Calculated properties

## wurtzite HgSe [P63mc]
RPA@r²SCAN results
formation energy: -0.20 eV per atom
experiment: HgSe (F-43m): formation enthalpy -10.4 kcal/mol, or -0.225 eV/atom (298 K)

## rhombohedral Mg$_{2}$InN [R$\bar{3}$m, rhombohedral]
LDA results
bulk modulus B: 71 GPa

## Zr4Pt4SnGeSi2 [Pm], +1.2% uniaxial strain along [001]
GW (G0W0 from r²SCAN) results
theoretical band-gap energy: 1.51 eV

## HfCo4Ga3 [I4/mmm]
GGA-PBEsol results
D(E) averaged from about 0.2 eV below to about 0.2 eV above E$_{F}$: 0.604 states/eV per atom

## ZnIn2S2TeSe [P1]
PBEsol+U results
average electron effective mass: 0.13 m₀

## rhombohedral ordered IrAsTe$_{0.25}$S$_{0.75}$ [R3, rhombohedral]
HSE06 results
theoretical band-gap energy: 1.99 eV

## hexagonal HfPdNiAl [P$\bar{6}$m2, hexagonal]
GGA-PBEsol results
D(E) averaged from about 0.2 eV below to about 0.2 eV above E$_{F}$: 0.599 states/eV per atom

## orthorhombic La$_{2}$AsTe [Cmme, orthorhombic]
PET-MAD-S 1.6 (machine-learned potential) results
lowest q = 0 optical phonon frequency ν$_{opt}$ (minus sign if imaginary): 49.16 cm^-1

## tetragonal LaAgSbF [P4/nmm, tetragonal], on the lattice of LaAgAsF
HSE06 results
D(E) averaged from about 0.2 eV below to about 0.2 eV above E$_{F}$: 0.020 states/eV per atom

## C4H7BrINTe2 [Cc], +2% uniaxial strain along [001]
HSE06 results
remark: doubtful
average electron effective mass: 4.74 m₀

## orthorhombic Na$_{2}$WF$_{6}$ [Immm, orthorhombic]
r²SCAN-L results
D(E) averaged from about 0.2 eV below to about 0.2 eV above E$_{F}$: 1.022 states/eV per atom

## ZnMg4Se2Te3 [C2/m]
OFR2 results
remark: doubtful: it includes the strain energy of another functional's geometry
formation energy: -0.88 eV per atom